formula; symmetry; theory; remark; mixing energy relative to BiF₃ and SbF₃ in the Cmcm structure [meV atom⁻¹]
BiSbF₆; No. 38; DFT (r2SCAN); doubtful: the cell and its end members may not have kept one structure; 10.62